DFT results

Calculations on the band of the antisymmetric N-H stretch of NH2 bonded to Si (the higher in wavenumber of 2 such; one mode per cell) at the reacting site after the step N-H* + MoO2Cl2 → N-MoO2Cl* + HCl on (2×1)-reconstructed Si(100) surface with each dimer capped by one NH2 and one H and all NH2 on the same side of the row (1.2 nm² per periodic cell) with r2SCAN+rVV10 (remark: the product may have lower forms) yield a harmonic wavenumber of 3587 cm-1, an anharmonic wavenumber (Morse estimate) of 3429 cm-1 and a harmonic wavenumber with D in place of H of 2644 cm-1.
Calculations on a chlorine–hydrogen defect pair (Cl_{C}–H_{i}) in 4H-carborundum (4H polytype, charge +1, C1 symmetry, local vibrational mode: the 2nd highest of 3, a bend or wag of H across its bond to Si) with HSE06 at r2SCAN's lattice yield a harmonic wavenumber of 1413 cm-1.
Calculations on the band of the Si-C stretch of CH3 bonded to Si (mixed with the skeletal bend at Si bonded to C and three N; rock of CH3 bonded to Si; the lower in wavenumber of 2 such; one mode per cell) at the reacting site after the step N-H* + SiMe2(NMe2)2 → N-SiMe(NMe2)2* + CH4 on (0001) face of beta-Si3N4 carrying 6.0 NH2 sites and 6.0 NH sites per nm² (1.5 nm² per periodic cell) with r2SCAN+rVV10 (remark: such values missed their lab check in r2SCAN+rVV10; the product may have lower forms) yield a harmonic wavenumber of 711 cm-1.
With r2SCAN, we obtain for a hydrogen–oxygen defect pair (H_{i}–O_{i}) in alpha-aluminum(III) oxide (charge -1, C1 symmetry, local vibrational mode: the 4th highest of 5) (remark: its lab check passed, but had no case like this) a harmonic wavenumber of 1004 cm-1, a harmonic wavenumber (¹⁸O in place of ¹⁶O at the defect's O) of 994 cm-1 and a harmonic wavenumber (¹⁸O in place of ¹⁶O at an O 2.14 Å from the defect's O) of 978 cm-1.
With r2SCAN+rVV10, we obtain for the band of the antisymmetric Si-O stretch of O bonded to two Si (one mode per cell) at the reacting site after the step O-H* + SiH2I2 → O-SiH2I* + HI on α-cristobalite SiO2(101) with a single-silanol density of 4.9 nm⁻² (1.6 nm² per periodic cell) (remark: such values missed their lab check in r2SCAN+rVV10; the product may have lower forms) a harmonic wavenumber of 1172 cm-1 and a harmonic wavenumber with D in place of H of 1167 cm-1.
With RPBE at r2SCAN's lattice, we obtain for C on O's site next to Ta on Hf's site in HfO2 (Pca21) (charge -1, at a 4-fold site of O, C1 symmetry, local vibrational mode: the only one, mainly a stretch of Ta-C) (remark: its lab check passed, but had no case like this) a harmonic wavenumber of 934 cm-1.
With r2SCAN+rVV10, we obtain for the band of the bend of GeH bonded to three Ge (2 modes per cell) at the reacting site before the step AsH3(g) + H* → AsH2* + H2(g) (at a surface Ge atom) on H-covered Ge(111) (1.2 nm² cell) a harmonic wavenumber (intensity-weighted mean) of 571 cm-1 and a harmonic wavenumber with D in place of H of 407 cm-1.
Calculations on the band of the symmetric N-H stretch of weakly hydrogen-bonded NH2 bonded to Al (4 modes per cell) at the reacting site after the step N-H* + MoO2Cl2 → N-MoO2Cl* + HCl on (NH2 + H)/AlN(10-10) at full coverage (one NH2 atop each surface Al, one H atop each surface N) (0.9 nm² per periodic cell) with rev-vdW-DF2 (remark: the product may have lower forms) yield a harmonic wavenumber (intensity-weighted mean) of 3327 cm-1.
With RPBE at r2SCAN's lattice, we obtain for B on Ge's site in zinc-blende SiGe (F-43m) (an ordered alloy, charge -1, Td symmetry, local vibrational mode: the 2nd highest of 2, 3-fold degenerate, in a phonon gap) (remark: its lab check passed, but had no case like this) a harmonic wavenumber (64-site cell, one k-point) of 286 cm-1.